* iron tetraboride [Pnnm, orthorhombic]: r²SCAN elastic constant (C11) 426 GPa, elastic constant (C12) 144 GPa, elastic constant (C13) 158 GPa, elastic constant (C22) 834 GPa, elastic constant (C23) 141 GPa, elastic constant (C33) 486 GPa